the reaction Rh(CH2CHCH2)3* + O* → Rh(CH2CHCH2)2* + CH2CHCH2O* on Rh(111) precovered with 5.7 CO per nm² (1.57 nm² cell) was studied in optB88-vdW//rev-vdW-DF2 (remark: this method puts whole depositions too far uphill), where its reaction energy (each species adsorbed separately) equals -1.44 eV. *Mo(HCl)(NH)Cl4 → *Mo(NH)Cl4 + *HCl on β-Mo2N(001) (Mo/N-terminated) was studied in optB88-vdW//rev-vdW-DF2 (remark: this method puts whole depositions too far uphill), where its reaction energy (each species adsorbed separately) equals -1.49 eV. Within rev-vdW-DF2, H2O* → OH* + H* on the Si-terminated Mo3Si(110) surface (remark: not checked against measurements) is found to have a reaction energy (each species adsorbed separately) of -0.28 eV. Within r2SCAN+rVV10, the reaction AlMe2(OiPr) → AlMe(OiPr)* + Me* (AlMe2(OiPr) = isopropoxodimethylaluminium) on amorphous HfO2 surface bearing 6.7 OH groups per nm² (cell footprint 1.19 nm²) (remark: not checked against measurements; one patch of a glass that a learned potential made) is found to have a reaction energy (from the separated reactants to the adsorbed products) of -2.30 eV. *Ta(CH3O)3(NH) → *Ta(CH3OH)(CH3O)2N on ε-TaN(10-11) (N-terminated) was studied in RPBE//rev-vdW-DF2 (remark: this method puts whole depositions too far uphill), where its reaction energy (each species adsorbed separately) equals 0.62 eV. Within r2SCAN+rVV10//rev-vdW-DF2, the reaction CH2* → CH* + H* on Ir(111) precovered with 3.9 C per nm² (1.03 nm² cell) (remark: not checked against measurements; an adsorbed state may be short-lived; the layer rearranges into a lower form than its reference; the search may have missed a lower arrangement of the layer) is found to have a reaction energy (each species adsorbed separately) of -0.50 eV. the reaction C2* → 2 C* on Co/Si-terminated CoSi2(110) was studied in optB88-vdW//rev-vdW-DF2 (remark: not checked against measurements), where its reaction energy (each species adsorbed separately) equals 0.66 eV. Within rev-vdW-DF2//r2SCAN+rVV10, the etch step (*O)2SiF2 + ClF3(g) → (*O)SiF3 + *OClF2 (ClF3 breaking the Si-O back bond; once the site has reacted with 1 HF) on fluorine-covered α-cristobalite SiO2(101) at 4.9 F atoms/nm² (computational cell spanning 1.63 nm² in the surface plane) (remark: not checked against measurements; other bonds change too) is found to have a reaction energy (from the separated reactants to the product) of -0.26 eV.